DFT results

With DFT (PBEsol), we obtain for Cl_S in rhombohedral Na3VO3S in R3c (site fraction 1/4) a substitution energy of 0.38 eV.

With DFT (PBEsol), we obtain for As_P in tetragonal AgZnPS4 in I-4 (site fraction 1/5) a substitution energy of 1.04 eV.

Calculations on Ag_Pd (site 2 of 4) in tetragonal intermetallic YV2Pd9 in P4/mmm (site fraction 1/18) with DFT (PBEsol) yield a substitution energy of 0.76 eV.

Calculations on Cd_Sn in trigonal intermetallic Y3RhPd2Sn3 in P31m (site fraction 1/9) with HSE06 hybrid DFT yield a substitution energy of 1.10 eV.

With SevenNet-l3i5 (machine-learned potential), we obtain for Al_In in rhombohedral potassium indium oxide (KInO2) in R-3m (site fraction 1/7) a substitution energy of -2.48 eV.

Calculations on Hg_Al in tetragonal intermetallic NbPd2Al in P4/mmm (site fraction 1/8) with MACE-MPA-0 (machine-learned potential) yield a substitution energy of 2.42 eV.

Calculations on K_La in orthorhombic lanthanum scandium palladium antimonide (La2ScPd4Sb3) in C222 (site fraction 1/6) with r2SCAN meta-GGA yield a substitution energy of 2.16 eV.

Calculations on Ag substituting for Ta in TaAs in I41md (1 in 18) with r2SCAN+D3(BJ)-ATM+SOC (remark: doubtful: it includes the strain energy of another functional's geometry) yield a substitution energy of 3.59 eV.

With TM, we obtain for Se_O (site 3 of 4) in monoclinic Y5Ge2O12 in C2/m (site fraction 1/24) (remark: doubtful: it includes the strain energy of another functional's geometry) a substitution energy of 2.38 eV.

Calculations on Pb substituting for Sc in ScTe in P63/mmc (1 in 16) with TM (remark: doubtful: it includes the strain energy of another functional's geometry) yield a substitution energy of 2.59 eV.

Calculations on Se_O (site 2 of 4) in carlfriesite (CaTe3O8) (site fraction 1/16) with r2SCAN meta-GGA yield a substitution energy of 3.41 eV.

Calculations on Zn substituting for Ga (site 1 of 2) in MnGa2S3Te in P1 (1 in 10) with r2SCAN+rVV10 (remark: doubtful: it includes the strain energy of another functional's geometry) yield a substitution energy of 0.81 eV.

With HSE06 hybrid DFT, we obtain for vanadium substituting for aluminum (4-fold site) in rhombohedral Al4C3 (site fraction 1/36) a substitution energy of 0.81 eV.

With MACE-MPA-0 (machine-learned potential), we obtain for Cu substituting for Ni (site 1 of 4) in ScMn3Ni8 in P3m1 (1 in 24) a substitution energy of 0.26 eV.

With r2SCAN meta-GGA, we obtain for Fe_Pt (5-fold site) in triclinic intermetallic Sr3Pt4Ga7 in P-1 (site fraction 1/8) (remark: doubtful) a substitution energy of 2.76 eV.

With MACE-MPA-0 (machine-learned potential), we obtain for P substituting for Te (5-fold site) in Ba2SnTe3 in P-1 (1 in 18) a substitution energy of 1.32 eV.

Calculations on In_Ti in tetragonal intermetallic TiPd2 in I4/mmm (site fraction 1/9) with r2SCAN+D3(BJ)-ATM yield a substitution energy of 0.54 eV.

With PET-MAD-S 1.6 (machine-learned potential), we obtain for Al_Ge (site 3 of 3) in orthorhombic Ge3Si in Pmc21 (site fraction 1/24) a substitution energy of 0.24 eV.

Calculations on Mo_Co in C15 TaCo2 in Fd-3m (site fraction 1/16) with DFT (PBEsol) yield a substitution energy of 0.70 eV.

Calculations on Ba_Sr in tetragonal intermetallic SrYGa4 in I-4m2 (site fraction 1/5) with DFT (PBEsol) yield a substitution energy of 0.36 eV.

Calculations on Al_Cr (site 2 of 2) in monoclinic copper chromium tantalum sulfide (Cu2Cr3TaS8) in P2/m (site fraction 1/6) with r2SCAN meta-GGA (remark: not the ground state; doubtful: it includes the strain energy of another functional's geometry) yield a substitution energy of -0.22 eV.

With HSE06 hybrid DFT, we obtain for Pd_Ru in rhombohedral vanadium ruthenium cobalt silicide (VRuCoSi3) in R3m (site fraction 1/4) a substitution energy of 0.29 eV.

Calculations on Sb substituting for P in LiNiPO4 in Cmcm (1 in 6) with DFT (PBEsol) (remark: doubtful: two programs disagree under PBEsol) yield a substitution energy of 5.17 eV.

With WC, we obtain for As_Si (site 2 of 2) in tetragonal Ti4Pt4GeSi3 in I-42m (site fraction 1/6) (remark: doubtful: it includes the strain energy of another functional's geometry) a substitution energy of 1.12 eV.

Calculations on B_Si in NaInSi2O6 clinopyroxene (site fraction 1/8) with PET-OMat-S (machine-learned potential) yield a substitution energy of 3.52 eV.

Calculations on As substituting for Se (3-fold site) in a sheet of Bi2Sb2Se3Te3 (1 in 6) with DFT (PBEsol) yield a substitution energy of 1.28 eV.

With r2SCAN meta-GGA, we obtain for Sc_Sn (site 2 of 2) in rhombohedral tin sulfide (SnS2) in R-3m (site fraction 1/12) (remark: doubtful: it includes the strain energy of another functional's geometry) a substitution energy of -2.43 eV.

With r2SCAN meta-GGA, we obtain for Lu_Sc in cubic potassium scandium ruthenium oxide (K2ScRuO6) in Fm-3m (site fraction 1/4) a substitution energy of 0.05 eV.

Calculations on C_Zn in LiNbO3-type ZnTiO3 (site fraction 1/8) with DFT (PBEsol) yield a substitution energy of 4.39 eV.

Calculations on P_O in hexagonal lanthanum tin oxide (La5Sn3O) in P63/mcm (site fraction 1/4) with r2SCAN+D3(BJ) yield a substitution energy of 2.61 eV.

Calculations on Pb_Ge in hexagonal LaRh6Ge3As in P-6m2 (site fraction 1/9) with r2SCAN+SOC (remark: doubtful: it includes the strain energy of another functional's geometry) yield a substitution energy of 1.75 eV.

With r2SCAN+SOC, we obtain for Mo substituting for Hf in HfTiGe in P31m (1 in 9) (remark: doubtful: it includes the strain energy of another functional's geometry) a substitution energy of 1.19 eV.